Computed values

We ran band alignment (HSE06, as a correction to r²SCAN+rVV10) on the AgCl3Cs2(012) surface in Pnma (against: InP) (remark: about 0.5 eV less on a face of like energy) and found that its E_CBM − E_CBM(InP) for the most stable facet in HSE06 is 2.35 eV. When the (101) surface of Na3NbSe4 in P-421c (against: InP) is calculated with band alignment (HSE06, as a correction to r²SCAN+rVV10) (remark: about 1.5 eV less on a face of like energy), the E_CBM − E_CBM(InP) for the most stable facet in HSE06 is 1.37 eV. We ran band alignment (HSE06, as a correction to r²SCAN+rVV10) on the (221) surface of NaLi5MgTe4 in C2/c (against: InP) and found that its E_CBM − E_CBM(InP) for the most stable facet in HSE06 is 2.47 eV, its HSE06 valence band offset (hole barrier) from InP at the most stable surface is -0.53 eV and its HSE06 min(CBO, VBO) vs. InP is -0.53 eV. We ran band alignment (HSE06, as a correction to r²SCAN+rVV10) on the I2Na2SrTe(001) surface in I4/mmm (against: InP) and found that its E_CBM − E_CBM(InP) for the most stable facet in HSE06 is 2.16 eV, its HSE06 valence band offset (hole barrier) from InP at the most stable surface is -0.39 eV and its HSE06 min(CBO, VBO) vs. InP is -0.39 eV.